Within PBEsol, an In dopant on a Ta site in C15 Laves phase TaV<sub>2</sub> (substituted fraction x = 1/8) is found to have a substitution energy of 0.90 eV.
Within HSE06, a Sn dopant on a Sb site (site 2 of 2) in BaAgSb in P-6m2, hexagonal (substituted fraction x = 1/12) (remark: doubtful: it includes the strain energy of another functional's geometry) is found to have a substitution energy of 1.34 eV.
Within r2SCAN+rVV10+SOC, an As dopant on a P site in CaIrNiP<sub>2</sub> in I-4m2, tetragonal (substituted fraction x = 1/10) (remark: doubtful: it includes the strain energy of another functional's geometry) is found to have a substitution energy of 0.57 eV.
A Lu dopant on a Sc site (next to 4 Cu, 7 Ga and 4 Sc) in Sc<sub>3</sub>Cu<sub>2</sub>Ga<sub>3</sub> in Cmcm, orthorhombic (substituted fraction x = 1/18) was studied in HSE06, where its substitution energy equals 0.03 eV.
A Cs dopant on a Ba site in BaIrGe in P2<sub>1</sub>3, cubic (substituted fraction x = 1/8) was studied in r2SCAN, where its substitution energy equals 2.16 eV.
Sc substituting for Nb (8-fold site) in Nb5Si3 in P63/mcm (1 in 20) was studied in PET-OMat-S (machine-learned potential), where its substitution energy equals 0.02 eV.
Within PET-OMat-S (machine-learned potential), a Zr dopant on a Hf site in HfGe<sub>2</sub> in C2/c, monoclinic (substituted fraction x = 1/10) is found to have a substitution energy of -0.39 eV.
Within mBEEF, a Br dopant on a S site in 3R β-CuCNS (substituted fraction x = 1/8) (remark: doubtful: it includes the strain energy of another functional's geometry) is found to have a substitution energy of 3.23 eV.
Within PBEsol, a Se dopant on an As site in La<sub>2</sub>PdZnAs<sub>2</sub>O<sub>2</sub> in P-4m2, tetragonal (substituted fraction x = 1/8) is found to have a substitution energy of -0.83 eV.
Within MACE-MPA-0 (machine-learned potential), a Hg dopant on an Al site in SrAl<sub>2</sub>Se<sub>4</sub> in Cccm, orthorhombic (substituted fraction x = 1/16) is found to have a substitution energy of 2.32 eV.
A C dopant on a N site in CsBiN in C2/m, monoclinic (substituted fraction x = 1/8) was studied in r2SCAN, where its substitution energy equals -0.55 eV.
Within MACE-MPA-0 (machine-learned potential), a Ga dopant on a Ti site in ZrTiSe<sub>4</sub> in P2/m, monoclinic (substituted fraction x = 1/4) (remark: doubtful: it includes the strain energy of another functional's geometry) is found to have a substitution energy of 2.99 eV.
A Hf dopant on a Ti site in L12 TiIr<sub>3</sub> in Pm-3m, cubic (substituted fraction x = 1/8) was studied in MACE-MPA-0 (machine-learned potential), where its substitution energy equals -0.10 eV.
A Pb dopant on a Ta site in TaS<sub>2</sub> in R-3m, rhombohedral (substituted fraction x = 1/8) was studied in rVV10, where its substitution energy equals 3.68 eV.
A Li dopant on a Pb site (site 4 of 7) in Pb<sub>7</sub>S<sub>3</sub>SeTe<sub>3</sub> in Cm, monoclinic (substituted fraction x = 1/21) was studied in r2SCAN+rVV10+SOC (remark: doubtful: it includes the strain energy of another functional's geometry), where its substitution energy equals -0.57 eV.
A Bi dopant on a Sb site in Pd<sub>2</sub>InSb in P-6m2, hexagonal (substituted fraction x = 1/8) was studied in r2SCAN, where its substitution energy equals 0.35 eV.
A Pt dopant on a Cu site in MgYCu<sub>4</sub> in F-43m, cubic (substituted fraction x = 1/16) was studied in r2SCAN+rVV10, where its substitution energy equals -1.48 eV.
Within r2SCAN+D3(BJ)-ATM+SOC, a Ta dopant on an Y site in AlB2-type YB<sub>2</sub> (substituted fraction x = 1/8) is found to have a substitution energy of -0.51 eV.
Within r2SCAN, Pb substituting for Ga (site 2 of 4) in Ga4AlP3Sb2 in Cm (1 in 12) is found to have a substitution energy of 1.90 eV.
Within PET-OMat-S (machine-learned potential), Au substituting for Zn in MgHg2ZnS4 in R3m (1 in 4) is found to have a substitution energy of 2.18 eV.
Sn substituting for Si in ZnSiO3 in Ibam (1 in 12) was studied in optB86b-vdW (remark: doubtful: it includes the strain energy of another functional's geometry), where its substitution energy equals 4.62 eV.
An As dopant on a Mg site in MgAl<sub>2</sub>O<sub>4</sub> in I4<sub>1</sub>/amd, tetragonal (substituted fraction x = 1/4) was studied in LAK (remark: doubtful: it includes the strain energy of another functional's geometry), where its substitution energy equals 7.98 eV.
Within r2SCAN, an As dopant on a S site (site 1 of 2) in PbSnSSe in Cm, monoclinic (substituted fraction x = 1/9) (remark: doubtful) is found to have a substitution energy of 1.16 eV.
Within MS1, a Cr dopant on a vanadium site (next to 1 Rh and 13 V) in V<sub>7</sub>Rh in I4/mmm, tetragonal (substituted fraction x = 1/28) (remark: doubtful: it includes the strain energy of another functional's geometry) is found to have a substitution energy of 0.15 eV.
A Ga dopant on an Al site (next to 2 P and 2 Sb) in In<sub>2</sub>AlPSb<sub>2</sub> in Cm, monoclinic (substituted fraction x = 1/6) was studied in r2SCAN, where its substitution energy equals 0.32 eV.
Sn substituting for As in Zr5Pb3As in P63/mcm (1 in 4) was studied in PBEsol, where its substitution energy equals 1.68 eV.
Pb substituting for Li in LiCuAl2Se4 in I-4 (1 in 8) was studied in LDA (remark: doubtful: it includes the strain energy of another functional's geometry), where its substitution energy equals 4.04 eV.
Ag substituting for Co in L12 TaCo3 in Pm-3m (1 in 24) was studied in optB86b-vdW (remark: doubtful: it includes the strain energy of another functional's geometry), where its substitution energy equals 1.70 eV.
Within BEEF-vdW, Ag substituting for Sr in SrCuO2 in Cmcm (1 in 8) (remark: doubtful: it includes the strain energy of another functional's geometry) is found to have a substitution energy of 5.56 eV.
Within r2SCAN, Mo substituting for Cu in CuO in P42/mmc (1 in 16) is found to have a substitution energy of -2.10 eV.
Within MS0, a Te dopant on a Se site (site 1 of 3) in MgZr<sub>4</sub>Se<sub>8</sub> in C2/m, monoclinic (substituted fraction x = 1/16) (remark: doubtful: it includes the strain energy of another functional's geometry) is found to have a substitution energy of 0.86 eV.
Within OFR2, a Rh dopant on an Ir site (next to 6 Al, 4 Ir, 2 Ru and 2 Ti) in Ti<sub>2</sub>Ru<sub>3</sub>Ir<sub>3</sub>Al<sub>4</sub> in Imm2, orthorhombic (substituted fraction x = 1/6) (remark: doubtful: it includes the strain energy of another functional's geometry) is found to have a substitution energy of -0.08 eV.